derived from the RPA on formation and cohesion (on PBEsol's orbitals) gives CrB-type SrGe a RPA formation energy of the compound per Sr atom of -1.31 eV.